Computed values

r²SCAN predicts that Si7C [#215] has a magnetization M of 0.0 μB/atom.
r²SCAN+U predicts that Ba2CuF6 [Cmce] (remark: the magnetic order is undecided) has a magnetization M of 0.1 μB/atom.
r²SCAN gives FeCo3Ge [#160] a magnetization M of 1.5 μB/atom.
vdW-DF-cx gives ScSbTe [#62] a magnetization M of 0.0 μB/atom.
r²SCAN predicts that Li5Ni2Fe5O12 [#5] has a magnetization M of 0.4 μB/atom.
r²SCAN+rVV10 predicts that LiUO2(PO4)·4H2O [P4/n] has a magnetization M of 0.0 μB/atom.
r²SCAN+U gives Th2S3-type Ti2O3 [#62] a magnetization M of 0.0 μB/atom.
PBEsol predicts that V3Cr2Ga [#164] has a magnetization M of 0.0 μB/atom.
optB86b-vdW predicts that MgHf [#129] has a magnetization M of 0.0 μB/atom.
r²SCAN gives TiNb3O6 [#148] a magnetization M of 0.0 μB/atom.
r²SCAN gives KBaBiO4 [#129] a magnetization M of 0.0 μB/atom.
r²SCAN gives Tb2Cr2C3 [#12] (remark: 4f moments left out) a magnetization M of 0.0 μB/atom.